Simulation summary

PBEsol gives bromine substituting for selenium (next to 2 Mo and 1 Sn) in a sheet of SnMoSe4 (1 in 24) a work function of 5.2 eV.
HSE06 predicts that a (010)-oriented monoclinic Hf2S3 surface (C2/m, #12) (10.6 Å film) has a work function of 3.9 eV.
r2SCAN gives a (11-20)-oriented hexagonal Nb4GaC2P surface (P-6m2, #187) (6.4 Å film) a work function of 3.7 eV.
PBEsol gives a (010) thin film of Y2Ni2Sn (about 11 Å thick, with Au for the outermost Ni) a work function of 4.2 eV.